Calculated properties

[HSE] ZnGeO3 (zinc metagermanate) in Pnma, (001) surface, film thickness 5.0 Å: ionization energy = 7.6 eV
[HSE06@PBE] W2SnS4Se2 in Cm, 2D sheet, 1 monolayer (remark: doubtful): ionization energy = 5.7 eV
[DFT-LDA] Rb2K2OBr2 in I4/mmm, (001) surface, 8.6 Å film: ionization energy = 2.5 eV
[HSE] (010)-oriented Mg2CdS3 surface in Fdd2, film thickness 18.1 Å: ionization energy = 7.0 eV
[HISS] As2Se3 (diarsenic triselenide) in P-3m1, 2D sheet, 2 ML: ionization energy = 5.7 eV
[GGA-PBEsol] (11-20)-oriented TlCrOsO6 surface in P312, film thickness 5.1 Å: ionization energy = 6.1 eV
[HSE] (100)-oriented BaAu2P4 surface in Fddd, film thickness 4.9 Å: ionization energy = 3.8 eV
[GGA-PBEsol] BiAs3Se6 in P21/m, (100) surface, 21.9 Å film: ionization energy = 5.2 eV
[HISS+SOC] BaTiO3 (barium metatitanate) in C2/c, (010) surface, film thickness 10.8 Å: ionization energy = 7.2 eV
[rMS-RPBEl] MgCdHg2Te4 in R3m, (11-20) surface, 11.5 Å film: ionization energy = 5.0 eV
[r²SCAN] (010)-oriented BiGaSe3 surface in P2_1/m, film thickness 11.7 Å: ionization energy = 5.7 eV
[vdW-DF2] Pb2Sn4S3Se3 in P2/m, (110) surface, 10.8 Å film: ionization energy = 5.0 eV
[r²SCAN] CaYSe2F in P4/nmm, (100) surface, 7.9 Å film: ionization energy = 5.1 eV
[r2SCAN+rVV10] KC2N5H4O6 in P1, 2D sheet, 2 ML (remark: doubtful): ionization energy = 5.5 eV
[HISS] (010)-oriented AcCN2F surface in P2_1/m, film thickness 8.2 Å: ionization energy = 5.8 eV
[r2SCAN+D4] CsK2Br3 in Immm, (010) surface, 10.3 Å film: ionization energy = 6.1 eV